## cubic niobium stannide, Ga_{Sn}, 1 in 8
r²SCAN+rVV10+SOC results
substitution energy: 0.2 eV

## CaLa2Ir in R3m, Sr substituting for La (site 1 of 2), 1 in 14
LAK results
remark: doubtful: it includes the strain energy of another functional's geometry
substitution energy: 0.6 eV